Task: estimate the HSE06 result for Sc incorporated on the Al sublattice paired with Li incorporated on the Al sublattice in wurtzite AlN (defect charge 0, total spin 1, approximate point group Cs).
Answer: total spin-up minus spin-down population of the Al atoms 0.00 electrons, total spin-up minus spin-down population of the Li atoms 0.07 electrons, total spin-up minus spin-down population of the N atoms 1.92 electrons and total spin-up minus spin-down population of the Sc atoms 0.01 electrons